We ran DFT-LDA on Ba2AgCuAl6 (space group R-3m) (remark: doubtful: it includes the strain energy of another functional's geometry) and found that its formation energy is -0.2 eV atom⁻¹.
We ran DFT (r2SCAN) on C54 titanium disilicide (space group Fddd, orthorhombic) (+2.4% uniaxial strain along [001]) and found that its electron-phonon coupling constant λ is 0.308 and its electronic mean free path ℓ at 300 K is 10.95 nm.
When PbV$_{2}$O$_{6}$ (lead(II) metavanadate) (space group C2/m, monoclinic) is calculated with HSEsol, the minimum optical phonon frequency ω$_{min}$ at the Γ point (imaginary modes negative) is 53.48 cm-1.
When BaSrCa$_{2}$O$_{2}$Te$_{2}$ (space group P3m1, trigonal) (+2.4% biaxial strain in the (0001) plane) is calculated with DFT (PBEsol), the energy relative to the unstrained structure is 5.220 meV per atom and the half-trace of the in-plane stress tensor (compression negative) is 1.177 GPa.
We ran DFT (r2SCAN) on LuCoF$_{6}$ (space group R-3, rhombohedral) and found that its formation energy is -3.2 eV atom⁻¹.
We ran rev-vdW-DF2 on LaPtI (space group P-3m1, trigonal) and found that its mean atomic volume is 33 Å3/atom.
When YGaF$_{6}$ (space group Fm-3m, cubic) (+2% biaxial strain in the (001) plane) is calculated with hybrid DFT (HSE06), the calculated band gap is 8.7 eV.
We ran HSE06+BSE on MgCa$_{2}$F$_{6}$ (space group P-31m, trigonal) (-1.5% uniaxial strain along [0001]) and found that its E$_{b}$ (lowest direct exciton) is 1.515 eV, its optical gap (lowest bright exciton) is 7.494 eV and its 589 nm refractive index with excitonic contributions included is 1.512.
When CaCuAs (space group P6$_{3}$/mmc, hexagonal) is calculated with DFT (r2SCAN), the Hill-averaged shear modulus G$_{H}$ is 48.91 GPa, the VRH-averaged elastic modulus E is 119.1 GPa, the elastic modulus C$_{11}$ is 177.2 GPa, the elastic modulus C$_{12}$ is 48.36 GPa, the elastic modulus C$_{13}$ is 31.60 GPa and the elastic modulus C$_{33}$ is 92.50 GPa.
When Cs2MoOF5 (space group I4mm) (-1.2% biaxial strain in the (001) plane) is calculated with hybrid DFT (HSE06), the net magnetization is 0.1 μ_B/atom.
We ran DFT (PBEsol) on ordered V$_{2}$Si$_{0.25}$Ge$_{0.75}$ (space group P422, tetragonal) (on the lattice of Mo8SiGe3) (remark: without LO-TO splitting) and found that its highest optical phonon frequency at Γ is 400 cm-1.
Experiment gives BeO (α, P63mc) a formation enthalpy of -3.153 eV/atom (298 K). When BeO (space group P63/m) is calculated with DFT-LDA (remark: doubtful: it includes the strain energy of another functional's geometry), the formation energy is -3.0 eV atom⁻¹.
We ran DFT (r2SCAN) on CuAuCdGeS$_{3}$Te (space group P1, triclinic) and found that its minimum optical phonon frequency ω$_{min}$ at the Γ point (imaginary modes negative) is 37.10 cm-1.
We ran HSE06+D3(BJ) on La4Se3SAt4 (space group Cm) and found that its mean atomic volume is 36 Å3/atom.
When Li$_{2}$Hg$_{2}$PSb (space group R3m, rhombohedral) (-1.5% uniaxial strain along [1-100]) is calculated with BLYP, the DOS within ~0.2 eV of E$_{F}$ is 0.100 states/eV per atom.
We ran WC on Ti$_{3}$In$_{2}$ (space group R-3m, rhombohedral) and found that its DOS within ~0.2 eV of E$_{F}$ is 0.953 states/eV per atom, its spin polarisation in the vicinity of the Fermi level is -29.39 % and its largest atomic spin magnetic moment is 0.492 Bohr magnetons.
When Zr2AuAl3 (space group R-3m) is calculated with PET-OMat-S (machine-learned potential), the K$_{0}$ is 119 GPa.
When Cd$_{3}$HgSeTe$_{3}$ (space group R3m, rhombohedral) is calculated with PET-OMAD-S (machine-learned potential) (remark: without LO-TO splitting), the highest optical phonon frequency at Γ is 167 cm-1.
When MgTiCuZn (space group F-43m, cubic) is calculated with hybrid DFT (HSE06), the formation energy is -0.1 eV atom⁻¹.
When TaNbSi2C4 (space group P3m1) (-4.5% biaxial strain in the (10-10) plane) is calculated with DFT (r2SCAN) (remark: doubtful), the DOS within ~0.2 eV of E$_{F}$ is 0.299 states/eV per atom.
When TiNi$_{6}$In (space group P4/mmm, tetragonal) is calculated with PET-OMat-S (machine-learned potential), the Hill-averaged shear modulus G$_{H}$ is 75.69 GPa, the VRH-averaged elastic modulus E is 197.8 GPa, the elastic modulus C$_{11}$ is 234.2 GPa, the elastic modulus C$_{12}$ is 139.0 GPa, the elastic modulus C$_{13}$ is 138.5 GPa and the elastic modulus C$_{33}$ is 231.3 GPa.
We ran hybrid DFT (HSE06) on La2Al2Se (space group R-3m) and found that its K$_{0}$ is 66 GPa.
When Ga$_{6}$P$_{2}$AsSb$_{3}$ (space group P3m1, trigonal) (+1.2% uniaxial strain along [0001]) is calculated with PET-MAD-S 1.6 (machine-learned potential), the minimum optical phonon frequency ω$_{min}$ at the Γ point (imaginary modes negative) is 34.93 cm-1.
When Ti$_{4}$CN$_{2}$ (space group I4/mmm, tetragonal) is calculated with PET-OMat-S (machine-learned potential), the mean atomic volume is 11 Å3/atom.
We ran HLE16 on ordered Al$_{0.8}$Ga$_{0.2}$N (space group Immm, orthorhombic) and found that its mean high-frequency relative permittivity is 5.265 and its directionally averaged long-wavelength refractive index is 2.295.
We ran TM on NdOs2Al2B (space group P4/mmm) (remark: doubtful: the cell isn't fully relaxed) and found that its DOS within ~0.2 eV of E$_{F}$ is 1.164 states/eV per atom, its spin polarisation in the vicinity of the Fermi level is 68.36 % and its largest atomic spin magnetic moment is 3.072 Bohr magnetons.
When pyrochlore lanthanum hafnium oxide (space group Fd-3m, cubic) is calculated with hybrid DFT (HSE06), the calculated min. direct gap is 5.986 eV.
We ran Stillinger-Weber (force field) on ordered CdS$_{0.5}$Se$_{0.5}$ (space group P-4m2, tetragonal) (+4.5% biaxial strain in the (110) plane) and found that its energy relative to the unstrained structure is 31.85 meV per atom and its half-trace of the in-plane stress tensor (compression negative) is 4.087 GPa.
We ran hybrid DFT (HSE06) on Zn3CdS4 (space group Amm2) and found that its mass density is 4.054 g/cm³, its mean NN distance is 2.361 angstrom, its cell parameter a is 3.922 angstrom, its b lattice parameter is 9.409 angstrom, its c-axis length is 9.698 angstrom and its mean bond length between the S site and its 4 nearest neighbours is 2.406 angstrom.
We ran PET-OMAD-S (machine-learned potential) on Li2HgSnSSe3 (space group No. 8) (remark: without LO-TO splitting) and found that its highest optical phonon frequency at Γ is 385 cm-1.
When Mg4GeSn (space group R-3m) is calculated with DFT-LDA, the elastic modulus C$_{44}$ is 36.63 GPa, the Poisson's ratio ν$_{H}$ in the Hill approximation is 0.228, the polycrystalline longitudinal sound velocity is 5.225 km s⁻¹, the isotropic aggregate V$_{S}$ is 3.100 km s⁻¹ and the elastic Debye temperature θ$_{D}$ is 361.2 K.
We ran PET-OMat-S (machine-learned potential) on Mg$_{4}$NiRh (space group Cmmm, orthorhombic) (-2% biaxial strain in the (010) plane) and found that its minimum optical phonon frequency ω$_{min}$ at the Γ point (imaginary modes negative) is 123.8 cm-1.